{"compound": "W6Mo", "space_group": "I4/mmm", "system": "(001) surface, 11.0 Å film", "method": "HSE", "density of states within about 0.2 eV of the Fermi level [states/eV per atom]": 0.678}
{"compound": "perovskite CaRuO3", "method": "MACE-MPA-0 (machine-learned potential)", "formation energy [eV/atom]": -1.96}